Q: What does rVV10 give for C3F3BrN2S3 (P2_1/m, #11)?
A: The formation energy from the elements is -0.36 eV atom⁻¹.

Q: What does EAM (force field) give for Pd2Co5Pt3 (P3m1, #156)?
A: The polycrystalline shear modulus in the Voigt-Reuss-Hill approximation is 60.93 GPa, the Hill Young's modulus E_H is 167.4 GPa, the elastic stiffness coefficient c11 is 318.1 GPa, the elastic stiffness coefficient c12 is 201.9 GPa, the elastic stiffness coefficient c13 is 161.4 GPa and the elastic stiffness coefficient c33 is 308.4 GPa.

Q: What does PET-MAD-S 1.6 (machine-learned potential) give for Pt3Ta2 (Immm, #71)?
A: The lowest zone-center optical phonon frequency (negative if imaginary) is 65.74 1/cm.

Task: estimate the LDA result for In5AgAuPd5 (Cm, #8).
Answer: D(E) averaged from about 0.4 eV below to about 0.4 eV above E_F 0.356 states/eV per atom

Q: What does r²SCAN give for ordered Sn0.5Ge0.5Se (R-3m, #166) (+3% [11-20] uniaxial strain)?
A: The c is 40.05 Å, the ρ is 5.811 g/cm³, the average nearest-neighbor distance is 2.888 Å, the min. Sn–1NN distance is 2.972 Å, the longest Sn bond length in the first coordination shell is 2.999 Å and the average transverse strain is -0.812 %.

Task: estimate the rVV10 result for CoZnS2 (P-4m2, #115).
Answer: mean atomic volume 19.1 Å3/atom

Q: What does r2SCAN-L give for Hf2Pd3Au4 (C2/m) (remark: doubtful: it includes the strain energy of another functional's geometry)?
A: The formation energy from the elements is -0.56 eV atom⁻¹.

Task: estimate the rev-vdW-DF2 result for CeOBiS2 (P4/nmm, #129).
Answer: net magnetic moment μ 0.15 μB/atom

Task: estimate the PBEsol+D3(BJ) result for AuCl3 (P21/c) (at 1.5 GPa).
Answer: calculated band gap 0.96 eV

Q: What does LDA give for Sn2Rb2O3 (R-3m, #166) (shear strain of +2.4% between the [1-100] and [0001] directions)?
A: The calculated minimum direct band gap is 0.937 eV.

Q: What does r²SCAN give for Fe2WNb3 (P4/mmm, #123) (FM state)?
A: The mean atomic volume is 15.5 Å3/atom.

Q: What does r²SCAN give for CdZnFr2As2 (P-6m2, #187) (under biaxial strain of +1.5% in the (0001) plane, other dimensions fixed)?
A: The elastic strain energy is 4.594 meV per atom and the mean in-plane stress (negative in compression) is 1.372 GPa.

Task: estimate the r²SCAN result for Ag2SbGaTe4 (C2, #5).
Answer: formation energy from the elements -0.13 eV atom⁻¹

Task: estimate the LDA result for Sr2ScAuS6 (Fm-3m) (remark: doubtful: it includes the strain energy of another functional's geometry).
Answer: formation energy from the elements -1.11 eV atom⁻¹

Q: What does r2SCAN+rVV10 give for Ni7PtAl4 (Pm)?
A: The formation energy from the elements is -0.55 eV atom⁻¹.

Task: estimate the WC result for CoScC (P4_2/mmc, #131) (without spin polarization).
Answer: D(E) averaged from about 0.4 eV below to about 0.4 eV above E_F 0.675 states/eV per atom